Simulation summary

Ru2SrBaO6 [Imm2]; r2SCAN; D(E) averaged from about 0.4 eV below to about 0.4 eV above EF: 0.299 states/eV per atom; spin polarisation of the electronic states near the Fermi level: -69.26 %; highest spin moment of any atom: 1.408 Bohr magnetons; ΔH_mix relative to SrRuO3 (Imma) and BaRuO3 (Imma): 11.99 meV atom⁻¹
Sn3Ag2Ba [P6/mmm]; PBEsol; D(E) averaged from about 0.4 eV below to about 0.4 eV above EF: 0.393 states/eV per atom
Cu2NiAu3Ag3In6 [R3]; PBEsol (remark: doubtful); D(E) averaged from about 0.4 eV below to about 0.4 eV above EF: 0.331 states/eV per atom
Rh2Ba8AsP [P-1]; PBEsol; D(E) averaged from about 0.4 eV below to about 0.4 eV above EF: 0.707 states/eV per atom; ΔH_mix relative to Ba4RhP (C2/m) and Ba4RhAs (C2/m): 0.569 meV atom⁻¹
Cu8Ni4Y [C2/m], neutral hydrogen interstitial (H_{i}), 26-atom cell; r2SCAN+rVV10; D(E) averaged from about 0.4 eV below to about 0.4 eV above EF: 0.541 states/eV per atom
NbTiBa2O6 [Fm-3m], neutral barium vacancy (VBa), 40-atom cell; PBEsol; D(E) averaged from about 0.4 eV below to about 0.4 eV above EF: 0.168 states/eV per atom
TaHfSe [P4/nmm], neutral hafnium vacancy (VHf), 24-atom cell; TM; D(E) averaged from about 0.4 eV below to about 0.4 eV above EF: 0.585 states/eV per atom
GaZnIrSr [R3m], neutral strontium vacancy (VSr), 32-atom cell; GAM; D(E) averaged from about 0.4 eV below to about 0.4 eV above EF: 0.495 states/eV per atom
InCo4S8 [F-43m], neutral indium-on-sulfur antisite defect (InS) (4-fold site), 26-atom cell; r2SCAN; D(E) averaged from about 0.4 eV below to about 0.4 eV above EF: 0.345 states/eV per atom
IrAl3 [P63/mmc], Hg substituting for Al (3-fold site), 16.7% Hg; PBEsol; D(E) averaged from about 0.4 eV below to about 0.4 eV above EF: 0.224 states/eV per atom
InIr4Ca2Ge3 [P-4m2]; r2SCAN; D(E) averaged from about 0.4 eV below to about 0.4 eV above EF: 0.402 states/eV per atom
RhNb [P4/mmm]; SOGGA; D(E) averaged from about 0.4 eV below to about 0.4 eV above EF: 0.856 states/eV per atom
BiCu6O8 [Fm-3m]; r2SCAN-L; D(E) averaged from about 0.4 eV below to about 0.4 eV above EF: 0.576 states/eV per atom
Pd4MgSr2Sb3 [P-4m2], neutral antimony vacancy (VSb) (4-fold site), 30-atom cell; LDA (remark: doubtful: the cell's symmetry or starting geometry may have kept it from a lower structure); D(E) averaged from about 0.4 eV below to about 0.4 eV above EF: 0.512 states/eV per atom
Fe2Ti3Zr6Hf3Se4 [P31m]; AM05; D(E) averaged from about 0.4 eV below to about 0.4 eV above EF: 0.832 states/eV per atom
In2SbSe [P4/mmm], bismuth-on-indium substitution (BiIn) (next to 2 Sb and 4 Se), 1 in 16; r2SCAN; D(E) averaged from about 0.4 eV below to about 0.4 eV above EF: 0.303 states/eV per atom
anti-CdI2-type tantalum hemicarbide, lanthanum-on-tantalum substitution (LaTa), 1 in 18; r2SCAN+D3(BJ)-ATM; D(E) averaged from about 0.4 eV below to about 0.4 eV above EF: 0.371 states/eV per atom
PtCoRh2La6 [R3], silver-on-rhodium substitution (AgRh) (next to 1 Co and 6 La), 1 in 8; optB88-vdW; D(E) averaged from about 0.4 eV below to about 0.4 eV above EF: 0.763 states/eV per atom
SnCd2GeAs4 [I-42m], neutral cadmium-on-tin antisite defect (CdSn), 32-atom cell; PBEsol; D(E) averaged from about 0.4 eV below to about 0.4 eV above EF: 0.298 states/eV per atom
Ag4LaMg2Ca [R-3m], neutral lanthanum vacancy (VLa), 32-atom cell; PBEsol+D3(BJ); D(E) averaged from about 0.4 eV below to about 0.4 eV above EF: 0.541 states/eV per atom
LaLiGe2 [Pnma], silicon-on-germanium substitution (SiGe) (4-fold site), 1 in 16; HISS; D(E) averaged from about 0.4 eV below to about 0.4 eV above EF: 0.196 states/eV per atom
Sc2IrRhPt2Zn2 [P-4m2]; rVV10; D(E) averaged from about 0.4 eV below to about 0.4 eV above EF: 0.398 states/eV per atom
Pd2In [Pnma]; optPBE-vdW; D(E) averaged from about 0.4 eV below to about 0.4 eV above EF: 0.385 states/eV per atom
Ga6Co5Fe [C2/m], silicon-on-gallium substitution (SiGa) (next to 6 Co and 2 Fe), 1 in 12; PBEsol; D(E) averaged from about 0.4 eV below to about 0.4 eV above EF: 0.554 states/eV per atom